Q: What does r²SCAN+rVV10 give for SF6 adsorbed on fluorinated rutile SnO2(110), with 4.7 terminal F and 4.7 bridging F per nm² (coverage 0.78 per nm², intact)?
A: The shortest nonbonded distance from F of the adsorbed species to Sn of the substrate surface is 3.46 Å and the largest S-F bond length change upon adsorption is 0.009 Å.